We ran r²SCAN on wurtzite-derived Zn₃MoN₄ (remark: without LO-TO splitting) and found that its highest optical phonon frequency at Γ is 848 cm-1. We ran HSE06 on full-Heusler MnRh₂Ge and found that its DOS within ~0.2 eV of E_F is 0.246 states/eV per atom, its spin polarization near the Fermi level is 82.32 % and its max. atomic spin moment m_s is 4.183 μ_B. When A15 V₃Pt (+1.6% biaxial strain in the (001) plane) is calculated with HSE06, the calculated band gap is 0.0 eV. In experiments on unstrained V3Pt (A15, Pm-3n), the band gap is 0 eV (a metal, no gap). When BaSr₂Zn₃O₆ in C2, monoclinic (at 4.5 GPa) is calculated with HSE06, the calculated direct gap E_g,dir is 4.061 eV. We ran r2SCAN+D4 on ZnCd2HgS3Se in Pm and found that its directional harmonic mean hole mass ⟨1/m_h*⟩⁻¹ is 0.293 m_0 and its ΔE_mix vs. Pm Cd₃HgS₃Se and Pm Zn₃HgS₃Se is 9.967 meV/atom. We ran PBEsol on Al₂B₃N₅ in R3m, rhombohedral (-2.25% biaxial strain in the (0001) plane) (remark: doubtful) and found that its lattice thermal conductivity parallel to c (300 K) is 51.44 W/m-K. We ran r²SCAN on In₂Ga₃As₅ in Imm2, orthorhombic and found that its lattice parameter along the a axis is 4.127 Å, its b-axis lattice constant is 20.72 Å, its c lattice constant is 5.831 Å, its volumetric mass density is 5.418 g/cm^3 and its mean distance to the closest neighbouring atom is 2.486 Å. We ran BEEF-vdW on Mg₆SeTe₅ in R3, rhombohedral (+3% biaxial strain in the (10-10) plane) and found that its E_strain is 10.71 meV/atom and its average in-plane normal stress (+ tensile, − compressive) is 1.723 GPa. We ran PBEsol on In₄Al₂P₃Sb₃ in P3m1, trigonal (-1.6% uniaxial strain along [11-20]) (remark: without LO-TO splitting) and found that its highest optical phonon frequency at Γ is 421 cm-1. We ran r²SCAN on SrAlSiP₃ in P2₁, monoclinic and found that its one-third of the trace of the high-frequency dielectric tensor is 7.983 and its zero-frequency electronic refractive index (directional average) is 2.825. When SnSi₇ in Cm, monoclinic (+1.6% biaxial strain in the (001) plane, other dimensions held) is calculated with GW (G0W0@HSE06), the calculated direct gap E_g,dir is 1.241 eV. When LaRh2B2N in I4/mmm is calculated with HSE06, the single-crystal elastic constant C33 is 349.4 GPa, the single-crystal elastic constant C44 is 80.44 GPa, the isotropic Poisson ratio (VRH) is 0.316, the longitudinal acoustic velocity (polycrystalline average) is 6.286 km s⁻¹, the transverse sound velocity v_t of the polycrystalline aggregate is 3.260 km s⁻¹ and the Debye temperature Θ_D from the average sound velocity is 469.3 K. We ran HSE12s on NSe in C2/c, monoclinic and found that its calculated direct gap E_g,dir is 2.774 eV. We ran r²SCAN on InGaZnO₄ in R3m, rhombohedral (at 10 GPa) and found that its lattice parameter along the a axis is 3.258 Å, its c lattice constant is 25.32 Å, its volumetric mass density is 6.720 g/cm^3, its mean distance to the closest neighbouring atom is 1.948 Å, its d_min(O–first shell) is 1.881 Å and its distance from O to its farthest first-shell neighbor is 2.160 Å. In the lab, InGaZnO4 (amorphous) shows a density of 5.9 g/cm³ (film, X-ray reflectivity). We ran PET-OMAD-S (machine-learned potential) on Ca₂Ti₂SnSiO₁₀ in C2, monoclinic (+1.5% biaxial strain in the (010) plane) (remark: without LO-TO splitting) and found that its highest optical phonon frequency at Γ is 893 cm-1. When KNa2TlBrCl3 in Pm is calculated with PBEsol+D3(BJ) (remark: doubtful: it includes the strain energy of another functional's geometry), the E_f is -1.7 eV/atom.